Calculated properties

| Crystal | Symmetry | Case | Method | Remark | Result |
|---|---|---|---|---|---|
| cubic SrTiO3 | Pm-3m | C substituting for O, 1 in 24 | PBEsol | - | computed energy gap between occupied and unoccupied states 0.000 eV |
| rhombohedral Zn2Cr3GaSe8 | R-3m | neutral Ga interstitial, 28-atom cell | HSE06 | not the ground state; doubtful: the moment doesn't fit the electron count, so bands are partly filled on this k-mesh | computed energy gap between occupied and unoccupied states 0.000 eV; net spin magnetic moment per cell 18 μ_B; max. atomic spin moment ms 3.256 μ_B |
| rhombohedral CdHg3Se3Te | R3m | neutral Te on the Cd site, 32-atom cell | PBEsol | - | computed energy gap between occupied and unoccupied states 0.000 eV |
| monoclinic SnTi3O7 | P21/m | substitutional Bi on the Sn site, 1 in 4 | DD-r2SCANH | - | computed energy gap between occupied and unoccupied states 0.000 eV |
| monoclinic Ag3In2GaSe6 | C2 | substitutional Cd on the In site (site 1 of 3), 1 in 4 | HSE06 | - | computed energy gap between occupied and unoccupied states 0.000 eV |
| orthorhombic TiPtSi | Pnma | neutral Li at an interstitial site, 24-atom cell | HSE06 | - | computed energy gap between occupied and unoccupied states 0.000 eV |
| trigonal CsSrBiBr6 | P312 | neutral Br-site vacancy, 27-atom cell | DD-r2SCANH | - | computed energy gap between occupied and unoccupied states 3.608 eV; net spin magnetic moment per cell 1 μ_B; max. atomic spin moment ms 0.454 μ_B |
| trigonal In2Al4N5As | P3m1 | neutral Al interstitial, 48-atom cell | HSE06 | - | computed energy gap between occupied and unoccupied states 0.000 eV |
| Ga7N2P3As2 | P1 | - | PBEsol | - | computed energy gap between occupied and unoccupied states 0.000 eV |
| stannite Ag2ZnSnTe4 | - | - | BEEF-vdW | - | computed energy gap between occupied and unoccupied states 0.000 eV |
| rhombohedral ScGa3Al3N7 | R3m | substitutional C on the N site (site 4 of 7), 14.3% C | LDA | - | computed energy gap between occupied and unoccupied states 0.000 eV |
| trigonal GeSb4STe6 | P-3m1 | substitutional Hf on the Sb site (next to 6 Te), 1 in 12 | r2SCAN+rVV10+SOC | - | computed energy gap between occupied and unoccupied states 0.000 eV |
| cubic HfFe2Ge | Fm-3m | neutral Hf-site vacancy, 32-atom cell | HSE06 | doubtful: the moment doesn't fit the electron count, so bands are partly filled on this k-mesh | computed energy gap between occupied and unoccupied states 0.000 eV; net spin magnetic moment per cell 31.75 μ_B; max. atomic spin moment ms 2.875 μ_B |
| orthorhombic Cu2ZnSnS4 (CZTS) | Pmn21 | substitutional Cd on the Zn site, 1 in 4 | HSE06 | - | computed energy gap between occupied and unoccupied states 1.206 eV |
| Hg2ZnSTe2 | P3m1 | - | r2SCAN | - | computed energy gap between occupied and unoccupied states 0.000 eV |
| Ga5AlP3Sb3 | Pmm2 | neutral P vacancy (site 3 of 3), 24-atom cell | r2SCAN | - | computed energy gap between occupied and unoccupied states 0.000 eV |